Computed values

Q: What does r2SCAN give for β-NbON?
A: The r2SCAN-calculated ε_inf is 9.36.

Task: estimate the r2SCAN+U result for LiCuFe2F8 (P-1).
Answer: volume per atom 11.3 A^3/atom

Q: What does HSE06 give for Hf₂O (P3̄m1)?
A: The calculated band gap is 0.00 eV.

Q: What does an optimally tuned hybrid with spin-orbit coupling give for In₄SnTeBr₄ (Imm2)?
A: The calculated band gap is 0.74 eV.

Q: What does r2SCAN give for YFe2B2 (I4/mmm)?
A: The mass density is 6.19 g/cc, the energy relative to competing phases is 39 meV/atom, the cohesion energy is 5.51 eV per atom and the DOS at the Fermi level is 0.33 per eV per atom.

Q: What does the RPA on the volume (on PBEsol's orbitals) give for ZnGa₂GeN₄ (I4̄)?
A: The V_RPA is 11.43 A^3/atom.

Task: estimate the r2SCAN result for MnFe₂SiN₄ (P222₁).
Answer: net magnetic moment μ 0.00 μB/atom

Measurements on KCoF3 (cubic perovskite, Pm-3m) find a density of 3.821 g/cm³ (298 K, X-ray density).
Task: estimate the r2SCAN result for KCoF3 (I4/mcm).
Answer: mass density 3.88 g/cc, energy relative to competing phases 18 meV/atom and cohesion energy 4.25 eV per atom